We ran PBEsol on a single W adatom on Ru(0001) with 0.25 ML Ga substituted into the top layer (remark: the added element's arrangement is assumed) and found that its shortest distance to an Ru atom at the most stable adsorption site is 2.33 Å, its adatom height at the lowest-energy site, relative to the outermost atom of the clean surface is 1.44 Å, its Bader charge at the most stable site is 0.47 e and its adatom local spin magnetic moment, magnitude, by Hirshfeld analysis at the energetically most favourable site is 0.00 Bohr magnetons.